Hf3TaGa2 [Fmm2] by DFT-r2SCAN (remark: +1.90 eV on another face) → hydrogen adsorption energy minus nitrogen adsorption energy with the r2SCAN meta-GGA functional 2.43 eV
Ta5GeSi2 [I4/mcm] by DFT-r2SCAN (remark: +2.19 eV on another face) → hydrogen adsorption energy minus nitrogen adsorption energy with the r2SCAN meta-GGA functional 1.76 eV